Calculated properties

When a two-dimensional (2D) nanosheet of SrS2O6 (strontium dithionate) is calculated with GGA-PBEsol, the IP is 8.09 eV.
When the (010) surface of In2Ga2P3As (Cm) (10.1 Å film) is calculated with HISS, the calculated smallest direct gap is 2.426 eV.
When a neutral Ti vacancy in K2Ag2TiSe4 (C222) (36-atom cell) is calculated with GGA-PBEsol (remark: doubtful: the moment doesn't fit the electron count, so bands are partly filled on this k-mesh), the total magnetic moment per cell is 2.363 Bohr magnetons and the maximum local spin moment is 0.308 Bohr magnetons.
We ran r2SCAN+rVV10 on K8BC7 (P1) (pair in the middle configuration) and found that its total magnetic moment per cell is 2 Bohr magnetons and its maximum local spin moment is 0.170 Bohr magnetons.
When BaPtNiAl5 (Imm2) is calculated with HSE06, the calculated energy band gap is 0.00 eV.
When a neutral Ti antisite on the vanadium site in Ti2VB2 (P4/mbm) (30-atom supercell, elemental reference states) is calculated with GGA-PBEsol, the energy of formation is 0.30 eV.
We ran DSH on a vanadium substitutional on Cr in CrO2F2 (chromium difluoride dioxide) (P21/c) (sublattice concentration 1/8) and found that its total magnetic moment per cell is 1 Bohr magnetons and its maximum local spin moment is 0.962 Bohr magnetons.
When a Co substitutional on Ru in La4RuZn2 (C2/m) (sublattice concentration 1/4) is calculated with r²SCAN, the density of states within about 0.4 eV of the Fermi energy is 0.866 states/eV per atom.
When La3Zn2Sn2 (Immm) is calculated with AM05, the density of states within about 0.4 eV of the Fermi energy is 0.875 states/eV per atom.
We ran WC on the (110) facet of Tl2GeF6 (thallium hexafluorogermanate) (Fm-3m) (12.0 Å thick) and found that its IP is 7.77 eV.
When the (110) facet of Rb2LaOsO6 (Fm-3m) (9.0 Å thick) is calculated with HSE06, the density of states within about 0.2 eV of the Fermi energy is 0.296 states/eV per atom.
When a slab model of the (010) surface of TaIr2 (around 12 angstroms thick, outermost iridium swapped out for cobalt) is calculated with r²SCAN, the density of states within about 0.2 eV of the Fermi energy is 0.516 states/eV per atom, the spin polarization near E_F is -18.36 % and the maximum local spin moment is 1.660 Bohr magnetons.
We ran GAM on Hf3ZnP (Cmcm) (remark: doubtful: it relaxed to a cell whose proportions differ from the given one's by over 8%) and found that its E_form is -0.33 eV/atom.
When the (110) facet of WPd2Ag (P4/mmm) (5.9 Å thick) is calculated with r2SCAN+D3(BJ)-ATM, the E_vac − E_F is 4.59 eV.
We ran GGA-PBEsol on a slab model of the (100) surface of Hf4Fe (around 12 angstroms thick, outermost hafnium swapped out for scandium) and found that its density of states within about 0.2 eV of the Fermi energy is 1.196 states/eV per atom.
We ran LDA on the (11-20) facet of Li2HCl (R-3m) (15.0 Å thick) and found that its EA is 2.13 eV.
When a neutral Te antisite on the Ge site (site 1 of 4) in Cu2GeTe3 (copper germanium telluride) (P1) (cell size N_atoms = 24) is calculated with LDA, the density of states within about 0.4 eV of the Fermi energy is 0.305 states/eV per atom.
We ran MACE-MPA-0 (machine-learned potential) on a neutral Nb vacancy in TiNbCo4Al2 (P-4m2) (32-atom cell, from the pure elements) and found that its energy of formation is 1.50 eV.
We ran optPBE-vdW on the (10-10) surface of RuCoNi2 (R-3m) (5.9 Å film) (remark: doubtful: it includes the strain energy of another functional's geometry) and found that its specific surface energy is 2.41 J/m².
We ran r2SCAN+SOC on VPd11 (Cmmm) (remark: doubtful: it includes the strain energy of another functional's geometry) and found that its E_form is -0.14 eV/atom.
We ran rVV10+SOC on NpI3 (neptunium(III) iodide) (Cmcm) and found that its maximum local spin moment is 3.712 Bohr magnetons.
When SnGe6 (R-3m) is calculated with LDA, the density of states within about 0.4 eV of the Fermi energy is 0.063 states/eV per atom.
When the (110) facet of Nb8Mo (I4/mmm) (13.8 Å thick) is calculated with BEEF-vdW, the density of states within about 0.2 eV of the Fermi energy is 1.318 states/eV per atom.
When the (11-20) surface of MgAlB4 (P6/mmm) (9.1 Å film) is calculated with GGA-PBEsol, the E_vac − E_F is 4.63 eV.